HfNiGe (space group F4̄3m, no. 216) by PBE → computed energy gap 0.6 eV
Ba3SrNb2O9 (space group P63/mmc), -2.25% biaxial strain in the (0001) plane, other dimensions held by PET-OMat-S+D3(BJ) (machine-learned potential) → E(ε) − E(0) 12.01 meV per atom, average in-plane stress (tensile positive) -5.303 GPa